Simulation summary

Mg2Hg2SSe3 [R3m]; DFT-r2SCAN; hole mass (harmonic mean over directions): 0.174 m_e
Mn5Fe2Ni7 [P4/mmm], +3.6% (001) biaxial strain; DFT-PBEsol; lattice constant a: 3.029 Å; lattice constant c: 18.37 Å; density: 7.858 g/cm³; mean distance to the nearest neighbour: 2.493 Å; shortest distance from Fe to its first shell of neighbours: 2.387 Å; longest distance from Fe to its first shell of neighbours: 3.029 Å
C7H6Cl4N2O2 [Cc], 4 GPa; HSE06+D3; mean electron mass: 3.12 electron masses
Pd4Tl3 [R-3]; DFT-HSE06; density of states within about 0.4 eV of the Fermi level: 0.287 states/eV per atom
Ga2AlAs3 [I-4m2], (001) biaxial strain, ε∥ = +2.4%, ε⊥ = 0; GFN1-xTB (tight binding); energy relative to the unstrained cell: 9.921 meV/atom; mean in-plane stress, positive in tension: 2.717 GPa
Sr2PdLiAs2 [P-6m2]; DFT-HSE06 (remark: doubtful: it includes the strain energy of another functional's geometry); energy of formation: -1.1 eV per atom
TiFePt2 [I4/mmm]; WC; energy of formation: -0.7 eV per atom
L-LiTa3O8; DFT-r2SCAN; computed band gap: 4.2 eV
Sc2Bi2TeSe [P4mm], +2% biaxial strain in the (100) plane, other dimensions held; MS1; density of states within about 0.2 eV of the Fermi level: 0.143 states/eV per atom
FeGe2 [I4/mcm], +1.5% uniaxial strain along [001]; LAK; net moment: 0.7 μB per atom
Fe2Ni9As [P4/mmm], 2.5 GPa; PBEsol+DMFT; largest lasting moment of a d shell in the paramagnet: 2.525 μB; largest instantaneous moment of a d shell: 2.748 μB
BiF3 [Cmcm]; r2SCAN+rVV10; onset of strong absorption (10 per μm): 5.837 eV; reflectance at 589 nm: 9.319 %; refractive index at 589 nm: 1.879; extinction coefficient at 589 nm: 0.000; refractive index at 193 nm: 3.062; extinction coefficient at 193 nm: 0.962 [experiment: BiF3 (cubic, Fm-3m): refractive index 1.74 (at 589 nm)]
PdPtNiGa [P4/nmm]; DFT-HSE06; lowest optical phonon at the zone centre (negative if imaginary): 69.74 cm⁻¹
Cs3WO8 [I-42m]; revTPSS; density of states within about 0.4 eV of the Fermi level: 0.394 states/eV per atom
Ca2AlBiO6 [Fm-3m]; r2SCAN+rVV10; volume: 12 Å³ per atom
HfTaNb2S8 [C2/m], (100) biaxial strain, ε∥ = +3%, ε⊥ = 0; rVV10; density of states within about 0.4 eV of the Fermi level: 0.458 states/eV per atom; energy relative to the unstrained cell: 20.04 meV/atom; mean in-plane stress, positive in tension: 4.783 GPa
LuZrSbO6 [P312]; PBEsol+SOC (remark: doubtful); hole mass (harmonic mean over directions): 2.191 m_e
NaCuBrI [P3m1]; DFT-PBEsol; volume: 30 Å³ per atom
Pb3CdTe4 [R-3m], -2.4% (0001) biaxial strain; GFN1-xTB (tight binding); volume: 29 Å³ per atom
Pd2CuGa [P4/mmm], -1.6% (001) biaxial strain; PET-OMat-S (machine-learned potential); energy relative to the unstrained cell: 3.500 meV/atom; mean in-plane stress, positive in tension: -2.599 GPa
Au2HgSiS3Se [Cm]; DFT-PBEsol (remark: doubtful); volume: 22 Å³ per atom
Ti3Ni2Cu [P-3m1]; DFT-PBEsol; volume: 13 Å³ per atom
Hf8Ru3Pt [P4/mmm]; DFT-r2SCAN; density of states within about 0.4 eV of the Fermi level: 0.838 states/eV per atom; shear modulus (Hill average): 75.30 GPa; Young's modulus (Hill average): 194.8 GPa; elastic constant C11: 285.2 GPa; elastic constant C12: 88.93 GPa; elastic constant C13: 114.0 GPa
Ba2Au2STeF2 [P4mm]; DFT-HSE06; density: 7.889 g/cm³; mean distance to the nearest neighbour: 2.702 Å; lattice constant a: 4.402 Å; mean distance from the Au site to its 8 nearest neighbours: 2.947 Å